{"compound": "Ru-Pt compound RuPt₈", "space_group": "I4/mmm, #139", "method": "MACE-MPA-0 (machine-learned potential)", "formation energy from the elements [eV per atom]": 0.00}
{"compound": "beryllium copper lead telluride (BeCu₂PbTe₄)", "space_group": "I-4, #82", "method": "SCAN", "remark": "doubtful: it includes the strain energy of another functional's geometry", "formation energy from the elements [eV per atom]": -0.17}
{"compound": "strontium nickel palladium silicide (SrNiPdSi)", "space_group": "P6₃mc, #186", "method": "SOGGA", "formation energy from the elements [eV per atom]": -0.58}
{"compound": "LaNi₂GeSb", "space_group": "P4/nmm, #129", "method": "r2SCAN", "formation energy from the elements [eV per atom]": -0.78}
{"compound": "NiAgAl4", "space_group": "P3m1", "method": "MS-B86bl", "formation energy from the elements [eV per atom]": -0.18}
{"compound": "La-Hf-Rh-Sn compound La₂HfRh₄Sn₃", "space_group": "P-4m2, #115", "method": "PBEsol", "formation energy from the elements [eV per atom]": -0.78}
{"compound": "Nb2WMoCo8", "space_group": "P3m1", "method": "SevenNet-l3i5 (machine-learned potential)", "formation energy from the elements [eV per atom]": -0.12}
{"compound": "PdAs2F12", "space_group": "P-1", "method": "vdW-DF-cx", "remark": "doubtful: it includes the strain energy of another functional's geometry", "formation energy from the elements [eV per atom]": -1.96}
{"compound": "Zr₃S₂Te₂Se₂", "space_group": "P1, #1", "system": "P1 ordering, 53% unlike pairs", "method": "LDA", "remark": "doubtful: it includes the strain energy of another functional's geometry", "formation energy from the elements [eV per atom]": -1.35}
{"compound": "TaNb2S3Se3", "space_group": "Cm", "method": "rev-vdW-DF2", "formation energy from the elements [eV per atom]": -1.03}
{"compound": "ordered MnTe₀.₃₇₅Se₀.₆₂₅", "space_group": "Cm, #8", "method": "HSE06", "remark": "not the ground state; doubtful: it includes the strain energy of another functional's geometry", "formation energy from the elements [eV per atom]": -0.41}
{"compound": "TaMo₂Si₃C₆", "space_group": "P3m1, #156", "method": "LDA", "remark": "doubtful: it includes the strain energy of another functional's geometry", "formation energy from the elements [eV per atom]": 0.19}
{"compound": "ordered Sn₀.₅Si₀.₅O₂", "space_group": "P312, #149", "system": "P312 ordering, 12% unlike pairs", "method": "vdW-DF", "remark": "doubtful: it includes the strain energy of another functional's geometry", "formation energy from the elements [eV per atom]": -1.91}
{"compound": "MnNi₃Te₂Se₂", "space_group": "Cmm2, #35", "method": "SevenNet-l3i5 (machine-learned potential)", "formation energy from the elements [eV per atom]": -0.27}
{"compound": "Rh-Fe-Cu-Ga compound Rh₆FeCuGa₈", "space_group": "I4/mmm, #139", "method": "PBEsol", "formation energy from the elements [eV per atom]": -0.54}
{"compound": "thallium gallium chloride (TlGaCl₆)", "space_group": "C2, #5", "method": "r2SCAN+D3(BJ)", "formation energy from the elements [eV per atom]": -1.11}
{"compound": "PdPbF6", "space_group": "R-3m", "method": "PET-MAD-S 1.6 (machine-learned potential)", "formation energy from the elements [eV per atom]": -1.94}
{"compound": "Sn₃Se₂Te", "space_group": "Cmc2₁, #36", "method": "SCAN", "remark": "doubtful: it includes the strain energy of another functional's geometry", "formation energy from the elements [eV per atom]": -0.23}
{"compound": "ordered PbGe₀.₂₅Si₁.₇₅", "space_group": "P3m1, #156", "method": "LDA", "remark": "doubtful: it includes the strain energy of another functional's geometry", "formation energy from the elements [eV per atom]": 0.35}
{"compound": "ordered Mg₀.₅Hg₀.₅Te", "space_group": "C2/c, #15", "method": "PBEsol", "formation energy from the elements [eV per atom]": -0.42}
{"compound": "cobalt tungsten silicide (Co₂WSi₃)", "space_group": "P-4m2, #115", "method": "AM05", "formation energy from the elements [eV per atom]": -0.45}
{"compound": "B₄NAsSb₂", "space_group": "P3m1, #156", "method": "HSE06", "remark": "doubtful: it includes the strain energy of another functional's geometry", "formation energy from the elements [eV per atom]": 0.57}
{"compound": "Co-Pt-Zn compound CoPt₄Zn", "space_group": "P4/mmm, #123", "method": "r2SCAN", "formation energy from the elements [eV per atom]": -0.29}
{"compound": "AuPd2AgSn2", "space_group": "P3m1", "method": "PBEsol", "formation energy from the elements [eV per atom]": -0.27}